Computed values

According to r2SCAN meta-GGA, tetragonal NiPd4Zn3 [P4/mmm, no. 123] has a V_zz(Ni) of -3.24 ×10²¹ V/m², a Ni-site field-gradient asymmetry parameter of 0.00, an abs(C_Q) for Ni of 12.7 MHz, a maximum nickel nuclear quadrupole resonance (NQR) frequency of 6.34 MHz, a V_zz(Pd) of 1.35 ×10²¹ V/m² and a Pd-site field-gradient asymmetry parameter of 0.72.
At the r2SCAN+U level, doubly ordered perovskite NaYNiWO6 shows a V_zz(Ni) of -1.06 ×10²¹ V/m², a Ni-site field-gradient asymmetry parameter of 0.69, an abs(C_Q) for Ni of 4.16 MHz, a maximum nickel nuclear quadrupole resonance (NQR) frequency of 2.23 MHz, a V_zz(W) of 6.99 ×10²¹ V/m² and a W-site field-gradient asymmetry parameter of 0.70.
According to r2SCAN meta-GGA, tetragonal LaAcSn6 [P4/mmm, no. 123] has a V_zz(La) of -1.29 ×10²¹ V/m², a La-site field-gradient asymmetry parameter of 0.00, an abs(C_Q) for La of 6.43 MHz, a maximum lanthanum nuclear quadrupole resonance (NQR) frequency of 1.38 MHz, a V_zz(Ac) of 2.20 ×10²¹ V/m² and an Ac-site field-gradient asymmetry parameter of 0.00.
According to r2SCAN meta-GGA, Zr2MnIr [P4/mmm] has a V_zz(Zr) of -0.83 ×10²¹ V/m², a Zr-site field-gradient asymmetry parameter of 0.00, an abs(C_Q) for Zr of 3.55 MHz, a maximum zirconium nuclear quadrupole resonance (NQR) frequency of 1.06 MHz, a V_zz(Mn) of 1.22 ×10²¹ V/m² and a Mn-site field-gradient asymmetry parameter of 0.00.